First-principles data

formula; space group; case; theory; remark; surface energy [J/m2]
MoWNb(100); #42; t_film = 8.0 Å; MACE-MPA-0 (machine-learned potential); -; 3.18
orthorhombic W2C(001); -; t_film = 10.4 Å; r2SCAN+SOC; doubtful: it includes the strain energy of another functional's geometry; 3.49
ThCr2Si2-type Ni2BaAs2(101); -; t_film = 7.7 Å; PET-OMat-S (machine-learned potential); -; 0.49
ordered Mg0.5Cd0.5Te(11-20); #160; t_film = 7.0 Å; PET-OMAD-S (machine-learned potential); -; 0.32
NbSiAs(100); #129; t_film = 8.7 Å; r2SCAN+D3(BJ)-ATM; -; 2.23
CrWSi4(010); #12; t_film = 9.4 Å; PBEsol; doubtful; 2.96
rock-salt SnSe(001); #225; t_film = 8.9 Å; PBEsol; -; 0.29
GaCuAsBr(11-20); #160; t_film = 8.1 Å; PBE; -; 0.29
RuSe2(001); #205; t_film = 5.9 Å; PBEsol; -; 1.15
AgCuAl2; P4mm; (110) surface, 4.0 Å film; EAM (force field); -; 1.19
NbTiCN(11-20); #160; t_film = 4.6 Å; PBE; -; 2.92
RuHfSr2O6(100); #87; t_film = 8.4 Å; PW91; doubtful: it includes the strain energy of another functional's geometry; 1.32